* Ca3IrSn3(001) surface [C2/m], film thickness 14.3 Å: DFT (r2SCAN) surface energy γ 0.76 J/m²
* CaGaRh2Si(100) surface [I4mm], film thickness 4.1 Å: SevenNet-l3i5 (machine-learned potential) surface energy γ 1.34 J/m²
* CrFe3Sb4(10-10) surface [P-3m1], film thickness 6.8 Å: DFT (PBEsol) surface energy γ 1.38 J/m²
* GaPd2SiSr(100) surface [P4/nmm], film thickness 8.6 Å: PET-MAD-S 1.6 (machine-learned potential) surface energy γ 1.00 J/m²
* In3Ru(100) surface [P4_2/mnm], film thickness 10.5 Å: r2SCAN+D3(BJ)+SOC (remark: doubtful: it includes the strain energy of another functional's geometry) surface energy γ 1.74 J/m²
* Bi2O6U(10-10) surface [P-3m1], film thickness 10.0 Å: DFT (PBEsol) surface energy γ 0.86 J/m²
* Ba2Ga3Si [P-6m2], (11-20) surface, 6.5 Å film: r2SCAN+SOC (remark: doubtful: it includes the strain energy of another functional's geometry) surface energy γ 0.80 J/m²
* Pd2Ag7 [P-31m], (10-10) surface, 12.8 Å film: GAM (remark: doubtful: it includes the strain energy of another functional's geometry) surface energy γ 0.86 J/m²
* Co4Rh(10-11) surface [R-3m], film thickness 4.4 Å: DFT (PBEsol) surface energy γ 2.76 J/m²
* MoPt3(110) surface [Pmmm], film thickness 9.0 Å: hybrid DFT (HSE06) (remark: doubtful: it includes the strain energy of another functional's geometry) surface energy γ 1.96 J/m²
* TiMnRhGe [F-43m], (110) surface, 6.3 Å film: DFT (PBEsol) surface energy γ 2.14 J/m²
* AuC2K(110) surface [P4/mmm], film thickness 14.9 Å: rVV10 (remark: doubtful: it includes the strain energy of another functional's geometry) surface energy γ 0.26 J/m²
* HfNb3C2N2 [Cm], (010) surface, 6.1 Å film: r2SCAN+SOC (remark: doubtful: it includes the strain energy of another functional's geometry) surface energy γ 2.95 J/m²
* TlCl [Fm-3m], (110) surface, 11.2 Å film: SCAN (remark: doubtful: it includes the strain energy of another functional's geometry) surface energy γ 0.21 J/m²
* AsBaGaRh2(100) surface [I4mm], film thickness 8.4 Å: hybrid DFT (HSE06) (remark: doubtful: it includes the strain energy of another functional's geometry) surface energy γ 1.08 J/m²
* lautite (AsCuS) [Pnma], (110) slab, film thickness 3.6 Å: vdW-DF-cx (remark: doubtful: it includes the strain energy of another functional's geometry) surface energy γ 0.77 J/m²